First-principles data

Q: What does r²SCAN give for GaFe4Ti5 [P4/mmm]?
A: The bulk resistivity times mean free path along the axis where the product is largest is 32.1 ×10⁻¹⁶ Ω m² and the current spin polarisation P is 73 %.

Q: What does r²SCAN give for Cu3PtBa2Sb4 [P-4m2]?
A: The bulk resistivity times mean free path along the axis where the product is largest is 46.2 ×10⁻¹⁶ Ω m².

Q: What does r²SCAN give for GaNi2 [P6_3/mmc]?
A: The bulk resistivity times mean free path along the axis where the product is largest is 25.3 ×10⁻¹⁶ Ω m².

Q: What does r²SCAN give for Ag5Sr [P6/mmm]?
A: The bulk resistivity times mean free path along the axis where the product is largest is 15.5 ×10⁻¹⁶ Ω m².

Q: What does r²SCAN give for Al4Au3AgBa2 [P-4m2]?
A: The bulk resistivity times mean free path along the axis where the product is largest is 34.0 ×10⁻¹⁶ Ω m².

Task: estimate the r²SCAN result for dititanium carbide [Pbcn].
Answer: bulk resistivity times mean free path along the axis where the product is largest 25.6 ×10⁻¹⁶ Ω m²

Task: estimate the r²SCAN result for Fe6NiPt [Cmmm].
Answer: bulk resistivity times mean free path along the axis where the product is largest 12.6 ×10⁻¹⁶ Ω m² and current spin polarisation P 77 %

Q: What does r²SCAN give for ScMgCo [I4mm]?
A: The bulk resistivity times mean free path along the axis where the product is largest is 26.3 ×10⁻¹⁶ Ω m² and the current spin polarisation P is 75 %.

Task: estimate the r²SCAN result for AgRh5Mg6 [Cmmm].
Answer: bulk resistivity times mean free path along the axis where the product is largest 14.8 ×10⁻¹⁶ Ω m²

Q: What does r²SCAN give for Sn2In15Ba2 [R-3m]?
A: The bulk resistivity times mean free path along the axis where the product is largest is 22.8 ×10⁻¹⁶ Ω m².

Q: What does r²SCAN give for Zr4Hf4Sc [I4/mmm]?
A: The bulk resistivity times mean free path along the axis where the product is largest is 11.9 ×10⁻¹⁶ Ω m².

Task: estimate the r²SCAN result for RuFe3Sc2 [P6_3/mmc].
Answer: bulk resistivity times mean free path along the axis where the product is largest 28.6 ×10⁻¹⁶ Ω m² and current spin polarisation P 55 %

Task: estimate the r²SCAN result for In3YLa5 [P6_3/mcm].
Answer: bulk resistivity times mean free path along the axis where the product is largest 41.1 ×10⁻¹⁶ Ω m² and current spin polarisation P 3 %

Q: What does r²SCAN give for V3P [I-4]?
A: The bulk resistivity times mean free path along the axis where the product is largest is 27.0 ×10⁻¹⁶ Ω m².

Q: What does r²SCAN give for NbIrGe [Pnma]?
A: The bulk resistivity times mean free path along the axis where the product is largest is 65.3 ×10⁻¹⁶ Ω m².

Q: What does r²SCAN give for In2Au3Pd2 [C2/m]?
A: The bulk resistivity times mean free path along the axis where the product is largest is 13.4 ×10⁻¹⁶ Ω m².